Calculations on NP₄Sc₄Ta [Immm] with DFT-r2SCAN yield a ρ_calc of 4.980 g/cc, an average nearest-neighbour interatomic distance of 2.477 Å, a cell length a of 3.533 Å, a unit cell dimension b of 5.125 Å, a c-axis length of 18.36 Å and an average distance d_avg from N to the 6 nearest atoms of 2.414 Å.
With r2SCAN+D3(BJ)-ATM, we obtain for a neutral oxygen-site vacancy (next to 1 Ir) in InIrO₈Sc₂ [Cmmm] (24-site supercell) a density of states N(E) averaged over approximately EF ± 0.4 eV of 0.455 states/eV per atom.
Calculations on a neutral Si interstitial in La2Ni3ZnSi4 [P-4m2] (30-atom cell) with DFT-r2SCAN yield a density of states N(E) averaged over approximately EF ± 0.4 eV of 0.331 states/eV per atom.
Calculations on neutral lanthanum on the gold site in AuBaLaTe₃ [Cmcm] (36-site supercell) with r2SCAN+D3(BJ)-ATM (remark: doubtful: the moment doesn't fit the electron count, so bands are partly filled on this k-mesh) yield a M_tot per cell of 1.5 μ_B and a maximum local spin moment of 0.384 μ_B.
Calculations on In6GaTe4Se3 [Cm] with BLYP yield a density of states N(E) averaged over approximately EF ± 0.4 eV of 0.408 states/eV per atom.
With DFT-PBEsol, we obtain for Si substituting for Ga (next to 6 Mg and 3 Sc) in MgScGa [P31m] (1 in 9) a density of states N(E) averaged over approximately EF ± 0.4 eV of 0.549 states/eV per atom.
With optB86b-vdW, we obtain for 3R-niobium(IV) selenide a density of states N(E) averaged over approximately EF ± 0.4 eV of 0.738 states/eV per atom.
With DFT-PBEsol, we obtain for Po₃Ra₂Sr [P3̄m1] a min. optical phonon freq. at Γ (imag. as negative) of 41.57 1/cm.
Calculations on a (101̄0)-oriented surface of As₂RhSc₆ [P6̄2m] (19.0-Å-thick slab) with DFT-r2SCAN yield a density of states N(E) averaged over approximately EF ± 0.2 eV of 1.085 states/eV per atom.
With DFT-PBEsol, we obtain for gallium replacing silicon (site 5 of 6) in Si₈Ti₃V [C2] (1 out of 24) a substitution energy E_sub of 0.04 eV.
Calculations on neutral tin on the indium site (site 3 of 4) in BiIn₉Sn₂ [P4/mmm] (24-site supercell) with r2SCAN+SOC yield a density of states N(E) averaged over approximately EF ± 0.4 eV of 0.489 states/eV per atom.
With r2SCAN+D3(BJ), we obtain for an isolated sheet of ordered PtS₁.₅Se₀.₅ [P2₁/m] (layer count 2) an E_vac − E_VBM of 5.69 eV.
With r2SCAN+rVV10, we obtain for silver replacing aluminum in delafossite copper aluminum dioxide [R3̄m] (1 out of 16) a substitution energy E_sub of 9.11 eV.
Calculations on ordered Cd₀.₆Zn₀.₄Se [Cm] with PET-MAD-S 1.6 (machine-learned potential) yield a shear modulus (VRH average) of 20.01 GPa, an E_Hill of 53.25 GPa, a ν (Hill average) of 0.331, a longitudinal wave velocity of the polycrystalline aggregate of 3.804 km s⁻¹, a polycrystalline transverse sound velocity of 1.913 km s⁻¹ and a Debye temperature from elastic constants of 215.0 K.
With DFT-r2SCAN, we obtain for a (010)-oriented surface of AlInN₃Sc [C2/c] (9.3-Å-thick slab) (remark: doubtful: the gap is so narrow that the bands may be crossed or inverted) a calculated lowest direct band-gap energy E_dir of 0.064 eV.
With DFT-r2SCAN, we obtain for AgCu₂ [P3̄m1] a density of states N(E) averaged over approximately EF ± 0.2 eV of 0.279 states/eV per atom and a mean carrier speed at the Fermi energy of 11.72 10⁵ m/s.
With r2SCAN+rVV10, we obtain for a (101)-oriented surface of IrPtSn₄ [P4/mmm] (3.7-Å-thick slab) a work function φ of 4.18 eV.
Calculations on strontium replacing barium in AgAuBaMg₂ [I4mm] (1 out of 5) with DFT-HSE06 yield a density of states N(E) averaged over approximately EF ± 0.4 eV of 0.453 states/eV per atom.
Calculations on Ba₂CuP₂Pd [P6̄m2] with DFT-PBEsol yield a calculated Eg of 0.00 eV.
With DFT-HSE06, we obtain for RbScTe₂ [R3m] a calculated widest band gap in the vicinity of the Fermi level of 1.726 eV and a calculated ε(lowest unoccupied) − ε(highest occupied) of 1.726 eV.
With LAK, we obtain for a neutral magnesium-site vacancy (13-fold site) in Mg₅PtRh₂ [Pbam] (32-atom host supercell, chemical potentials taken from the elemental phases) (remark: doubtful: it includes the strain energy of another functional's geometry) an E_form of 2.05 eV.
With DFT-PBEsol, we obtain for a (001)-oriented surface of GeO₄Ti [P2₁/c] (7.4-Å-thick slab) an E_vac − E_VBM of 6.68 eV.
With MS1, we obtain for NbWS3Se [P21/m] a density of states N(E) averaged over approximately EF ± 0.4 eV of 0.422 states/eV per atom.
With MN12-SX, we obtain for yttrium oxytungstate [P4₂/mnm] a calculated widest band gap in the vicinity of the Fermi level of 4.268 eV and a calculated ε(lowest unoccupied) − ε(highest occupied) of 4.268 eV.
Calculations on a neutral aluminum-site vacancy (site 3 of 3) in Al₃Ga₂InP₆ [P3m1] (48-atom host supercell, chemical potentials taken from the elemental phases) with DFT-r2SCAN yield an E_form of 5.11 eV.
Calculations on a neutral Hf vacancy in HfFePd6 [P63/mmc] (32-atom cell) with DFT-r2SCAN yield a density of states N(E) averaged over approximately EF ± 0.4 eV of 0.664 states/eV per atom, a spin polarisation of the electronic states near the Fermi level of -17.88 %, a M_tot per cell of 17.06 μ_B and a maximum local spin moment of 3.648 μ_B.
With DFT-r2SCAN, we obtain for B2 RuV [Pm3̄m] a density of states N(E) averaged over approximately EF ± 0.4 eV of 1.576 states/eV per atom.
With DFT (LDA), we obtain for Ag₂I₈KLi₄Na [Cm] a volume of 34.1 Å3/atom.
With DFT-r2SCAN, we obtain for tantalum replacing cadmium in stannite CdCu₂SiTe₄ [I4̄2m] (20% Ta-doped) a M_tot per cell of 1 μ_B and a maximum local spin moment of 0.731 μ_B.
With MS1, we obtain for a neutral Rh-on-Co antisite in Rh2CoAl4 [P4/mmm] (28-atom cell) a density of states N(E) averaged over approximately EF ± 0.4 eV of 0.395 states/eV per atom.
Calculations on a neutral oxygen-site vacancy in O₆RhRuSr₂ [R3̄] (30-atom host supercell, chemical potentials taken from the elemental phases) with DFT-HSE06 (remark: doubtful: it includes the strain energy of another functional's geometry) yield an E_form of 2.87 eV.
Calculations on AsBi₃Nb₄Sc₄ [Amm2] with r2SCAN-L (remark: doubtful: it includes the strain energy of another functional's geometry) yield a ΔEf of -0.44 eV atom⁻¹.